Simulation summary

formula & symmetry & case & theory & remark & result \\
\hline
orthorhombic PtAuAg$_2$(110) surface & Pmm2 & 9.2 Å thin film & vdW-DF-cx & doubtful: it includes the strain energy of another functional's geometry & surface formation energy 1.5 J/m^2 \\
tetragonal TiTaRu$_6$ & P4/mmm & substitutional palladium on the ruthenium site (next to 8 Ru and 4 Ti), 1 in every 24 substituted & LDA & doubtful: it includes the strain energy of another functional's geometry & substitutional energy -0.2 eV \\
MgS2 & R-3m & (11-20) surface, 3.9 Å film & LDA & - & conduction band minimum below the vacuum level 4.3 eV \\
hexagonal SrAuBi(11-20) surface & P6$_3$mc & 9.6 Å thin film & PET-OMat-S (machine-learned potential) & - & surface formation energy 0.5 J/m^2 \\
HfNi4Ga3 & P4/mmm & - & r2SCAN & - & a-axis length 4.163 angstrom; mass density 10.05 g/cc; average nearest-neighbor distance 2.529 angstrom; average distance d$_{avg}$ from Ni to the 14 nearest atoms 2.726 angstrom \\
trigonal KCaSbI$_6$(11-20) surface & P312 & 7.8 Å thin film & PBEsol & - & surface formation energy 0.2 J/m^2 \\
rhombohedral IrPd$_2$AgO$_6$ & R3 & - & r2SCAN & - & calculated electronic band gap 0.0 eV \\
cubic VIr$_3$ & Pm-3m & - & AM05 & - & near-Fermi-level density of states (DOS, window half-width ≈ 0.4 eV) 0.672 states/eV per atom \\